First-principles data

Calculations on the reaction SiH4(g) → SiH3* + H* (dissociative adsorption) at two bonded surface atoms (bare Si and bare Si) on otherwise H-covered Si(110) (1.25 nm² cell) with r2SCAN+rVV10 (remark: not checked against measurements) yield a reactant adsorption energy (negative if bound) of -0.36 eV and a reaction energy from separated reactants to product of -2.36 eV. Calculations on the reaction O-TaCl4* + H2O → O-TaCl3(OH)* + HCl (co-reactant's ligand exchange; following O-H* + TaCl5 → O-TaCl4* + HCl; the grafted Ta is bonded to one O and one OH of the surface) on hydroxylated (101) surface of α-cristobalite SiO2, 4.9 OH nm⁻², all single silanols (1.63 nm² supercell) with RPBE//r2SCAN+rVV10 (remark: not checked against measurements) yield a reactant adsorption energy (negative if bound) of -0.92 eV, a ΔE_rxn from the separated reactants to the separated products of -0.26 eV, an overall reaction energy at the best site found, separated reactants to separated products of -0.28 eV, an energy change from separated reactants to products still adsorbed on the surface of -0.31 eV and a desorption energy of the gaseous product of 0.05 eV.